{"formula": "NiRh2Te4", "sg": "C2/m", "xc": "r²SCAN", "second-order elastic constant C11 [GPa]": 117, "second-order elastic constant C12 [GPa]": 40.0, "second-order elastic constant C13 [GPa]": 45.5, "second-order elastic constant C22 [GPa]": 153, "second-order elastic constant C23 [GPa]": 74.0, "second-order elastic constant C33 [GPa]": 116}
{"formula": "CaPd3P", "sg": "Aea2, No. 41", "xc": "r²SCAN", "second-order elastic constant C11 [GPa]": 181, "second-order elastic constant C12 [GPa]": 87.2, "second-order elastic constant C13 [GPa]": 63.0, "second-order elastic constant C22 [GPa]": 173, "second-order elastic constant C23 [GPa]": 75.0, "second-order elastic constant C33 [GPa]": 176}